| compound | space group | case | theory | bulk modulus K [GPa] |
|---|---|---|---|---|
| B₂PSb | R3m | uniaxial [0001] strain of -1.5% | DFT (PBEsol) | 135 |